DFT results

NaRuBi2O6 (R3) / SevenNet-l3i5 (machine-learned potential) / heat of formation: -1.19 eV/atom
tetragonal CaAgGa₃ (I4̄m2, No. 119) / DFT (PBEsol) / heat of formation: -0.40 eV/atom